## SiO2 (amorphous, dried, strained and exposed Si, free OH: 1.4/nm²), surface O atom (bonded to Si, and to Si of the adsorbate; 0.1 Å below the adsorbate-free surface's top heavy atom) beside the adsorbed product of the step O-H* + SiMe3(NMe2) → O-SiMe3* + HNMe2, 0.69 nm⁻² coverage
r2SCAN+rVV10 results
remark: one small patch, and a learned potential made the glass; the surface is metastable, as it has a lower form; the product may have lower forms
interatomic distance between bonded O and Si atoms: 1.59 Å
surface–adsorbate O–Si bond length: 1.65 Å